Within r2SCAN+U, CrYF6 in Fm-3m is found to have a calculated least direct gap of 4.04 eV.